First-principles data

Ti4Fe2IrRh (P4/mmm) (1 + 1 superlattice) was studied in MACE-MPA-0 (machine-learned potential), where its formation energy per atom equals -0.61 eV atom⁻¹.
Within HSE, Ba₂CuO₃ (Immm) is found to have a formation energy per atom of -1.95 eV atom⁻¹.
RhPtAg (P2/m) (SL with (m, n) = (1, 1)) was studied in r²SCAN, where its formation energy per atom equals 0.07 eV atom⁻¹.
Ba2LiCuAs2 (C2/m) (1 + 1 superlattice) was studied in r2SCAN-L (remark: doubtful: it includes the strain energy of another functional's geometry), where its formation energy per atom equals -0.91 eV atom⁻¹.
Within r²SCAN, Hf₂NiCu₃Al₂ (P3m1) is found to have a formation energy per atom of -0.44 eV atom⁻¹.
Within r²SCAN, CoCu₂Ni₂ (I4mm) is found to have a formation energy per atom of 0.07 eV atom⁻¹.
Within PET-OMAD-S (machine-learned potential), Pb2CdSe3 (Immm) is found to have a formation energy per atom of -0.50 eV atom⁻¹.
Within SCAN, FeSi2 (P4/mmm) is found to have a formation energy per atom of -0.31 eV atom⁻¹. Experiment gives it a formation enthalpy of -77.8 kJ/mol (tetragonal).
Within optPBE-vdW, VMoGe₄ (Cmmm) (SL with (m, n) = (1, 1)) is found to have a formation energy per atom of -0.06 eV atom⁻¹.
Sc2AlGaN4 (Pm) (2 + 2 superlattice) was studied in r²SCAN, where its formation energy per atom equals -1.50 eV atom⁻¹.
FeNi₄ (I4/m) was studied in r²SCAN, where its formation energy per atom equals -0.06 eV atom⁻¹.
Nb2Ir2SiGe (P-6m2) was studied in RPA@r2SCAN, where its formation energy per atom equals -0.67 eV atom⁻¹.